First-principles data

| formula | symmetry | system | theory | remark | result |
|---|---|---|---|---|---|
| 4H-silicon carbide | - | As interstitial (Asᵢ) | DFT (r2SCAN) | the guest may have taken a host atom's site; this charge state isn't settled | Bader charge of the As atom (defect charge +5) 1.49 e; Bader charge of the As atom (defect charge +2) -1.82 e; Bader charge of the As atom (defect charge +1) -1.60 e; Bader charge of the As atom (defect charge 0) -1.97 e; Bader charge of the As atom (defect charge -1) -2.01 e |
| bixbyite indium oxide | - | As interstitial (Asᵢ) | DFT (r2SCAN) | - | Bader charge of the As atom (defect charge +5) 2.78 e; Bader charge of the As atom (defect charge +3) 1.68 e |
| MgAl2O4 spinel | Fd-3m | As on O's site | DFT (r2SCAN) | this charge state isn't settled | Bader charge of the As atom (defect charge +3) 0.37 e |
| rhombohedral barium titanate | R3m | As-on-O substitution (As_O) | DFT (r2SCAN) | - | Bader charge of the As atom (defect charge +5) 1.46 e; Bader charge of the As atom (defect charge +3) 0.67 e; Bader charge of the As atom (defect charge 0) -0.79 e; Bader charge of the As atom (defect charge -1) -1.08 e |
| sinoite (disilicon dinitride oxide) | - | As interstitial (Asᵢ) | DFT (r2SCAN) | - | Bader charge of the As atom (defect charge +3) 1.53 e; Bader charge of the As atom (defect charge +2) 1.04 e; Bader charge of the As atom (defect charge +1) 0.47 e; Bader charge of the As atom (defect charge 0) 0.03 e; Bader charge of the As atom (defect charge -1) -0.62 e; Bader charge of the As atom (defect charge -3) -1.63 e |
| HfZrO4 | P21 | interstitial As, an ordered alloy | DFT (r2SCAN) | the guest may have taken a host atom's site | Bader charge of the As atom (defect charge -3) -1.30 e |